Computed values

Compound & Space group & System & Theory & Elastic shear modulus [GPa] & Young's modulus [GPa] \\
\hline
CdAgCsS2 & Cmme & - & r²SCAN+rVV10 & 11 & 29 \\
defect pyrochlore TaTlO3 & - & - & DFT (r2SCAN) & 88 & 221 \\
ScCuSrTe3 & Cmcm & - & r²SCAN+rVV10 & 22 & 57 \\
Bi4AuRh & Cm & - & DFT (r2SCAN) & 18 & 48 \\
BiCaCs & P4/nmm & - & r²SCAN+rVV10 & 8.3 & 21.6 \\
Ti2SbP & P6_3/mmc & - & DFT (r2SCAN) & 77 & 190 \\
PdMoP8 & P-31c & - & DFT (r2SCAN) & 106 & 257 \\
BeNiW & Cmcm & - & DFT (r2SCAN) & 143 & 363 \\
Cs5K4As3 & P-3m1 & - & r²SCAN+rVV10 & 8 & 22 \\
La3V2N6 & I4/mmm & no spin & DFT (r2SCAN) & 87.6 & 223 \\
Ta3ZrO6 & R-3 & - & DFT (r2SCAN) & 68 & 178 \\
Cr2BiGdO6 & Pmc2_1 & - & DFT (r2SCAN) & 94 & 243 \\
Al2BaLiSi2 & P-3m1 & - & DFT (r2SCAN) & 20 & 54 \\
Pt2Sc & Immm & - & DFT (r2SCAN) & 61 & 164 \\
NdMn2SiC & Cmcm & - & DFT (PBE) & 84 & 209 \\
Tl3CsTe4 & P4/mcc & without spin polarization & r²SCAN+rVV10 & 12.5 & 31.6 \\